Simulation summary

Crystal & Space group & Method & Result \\
\hline
tetragonal B2CrIr5Sc2 & P4/mbm & r2SCAN & mean vibrational frequency 241 cm^-1; Debye temperature from the mean lattice vibrational frequency 462 K; widest gap in the phonon density of states 84 cm^-1; zero-point energy correction 44.8 meV per atom; specific isochoric heat capacity c_v at T = 298 K 0.193 J/g·K \\
trigonal Al2Ca2Se5 & P-3m1 & r2SCAN+rVV10 & average phonon frequency of the Ca atoms 199 cm^-1; average phonon frequency of the Al atoms 289 cm^-1; average phonon frequency of the Se atoms 137 cm^-1 \\
monoclinic BiSbTe3 & P2/m & r2SCAN+rVV10 & average phonon frequency of the Bi atoms 68 cm^-1; average phonon frequency of the Sb atoms 87 cm^-1; average phonon frequency of the Te atoms 89 cm^-1 \\
Ca5In2P6 & Pbam & r2SCAN & average phonon frequency of the Ca atoms 168 cm^-1; average phonon frequency of the In atoms 123 cm^-1; average phonon frequency of the P atoms 236 cm^-1 \\
CrB-type HfNi & - & r2SCAN & average phonon frequency of the Hf atoms 112 cm^-1; average phonon frequency of the Ni atoms 179 cm^-1 \\
tetragonal AgAlSnTe4 & I-4 & r2SCAN+rVV10 & average phonon frequency of the Ag atoms 79 cm^-1; average phonon frequency of the Al atoms 274 cm^-1; average phonon frequency of the Sn atoms 131 cm^-1; average phonon frequency of the Te atoms 101 cm^-1 \\
monoclinic Li2PbO3 (lithium metaplumbate) & C2/c & r2SCAN & average phonon frequency of the Li atoms 288 cm^-1; average phonon frequency of the Pb atoms 139 cm^-1; average phonon frequency of the O atoms 353 cm^-1 \\
triclinic CuLi2O8W2 & P-1 & r2SCAN & average phonon frequency of the Li atoms 360 cm^-1; average phonon frequency of the Cu atoms 200 cm^-1; average phonon frequency of the W atoms 195 cm^-1; average phonon frequency of the O atoms 473 cm^-1 \\
tetragonal EuFe2P2 & I4/mmm & r2SCAN & mean vibrational frequency 217 cm^-1; Debye temperature from the mean lattice vibrational frequency 415 K; widest gap in the phonon density of states 6 cm^-1; zero-point energy correction 40.3 meV per atom; specific isochoric heat capacity c_v at T = 298 K 0.344 J/g·K \\
orthorhombic FO3V2 & Cmcm & r2SCAN+U & average phonon frequency of the V atoms 323 cm^-1; average phonon frequency of the O atoms 454 cm^-1; average phonon frequency of the F atoms 315 cm^-1 \\
tetragonal GaMoO6Sn & P4_2nm & r2SCAN+U & average phonon frequency of the Ga atoms 221 cm^-1; average phonon frequency of the Sn atoms 209 cm^-1; average phonon frequency of the Mo atoms 261 cm^-1; average phonon frequency of the O atoms 470 cm^-1 \\
orthorhombic Ba5Se4Te & Immm & r2SCAN+rVV10 & average phonon frequency of the Ba atoms 85 cm^-1; average phonon frequency of the Te atoms 92 cm^-1; average phonon frequency of the Se atoms 106 cm^-1 \\